With r2SCAN+rVV10, we obtain for MnSnTe4 (P2/m) a net magnetisation M of the isolated layer of 2.86 μB per formula unit, a layer height h from lowest to highest nucleus of 3.39 angstrom, a bulk interlayer spacing of 6.29 angstrom and a closest atomic contact between neighboring layers of 3.63 angstrom.

With DFT (r2SCAN), we obtain for N on O's site next to Si on Ga's site in β-Ga2O3 (C2/m) a lowest energy found at a separation of 3.4 Å relative to the nearest-neighbor pair (charge state 0) of 0.07 eV, a lowest energy found at a separation of 3.57 Å relative to the nearest-neighbor pair (charge state 0) of 0.12 eV, a lowest energy found at a separation of 4.23 Å relative to the nearest-neighbor pair (charge state 0) of 0.05 eV, a lowest energy found at a separation of 4.34 Å relative to the nearest-neighbor pair (charge state 0) of 0.01 eV and a lowest energy found at a separation of 4.41 Å relative to the nearest-neighbor pair (charge state 0) of 0.12 eV.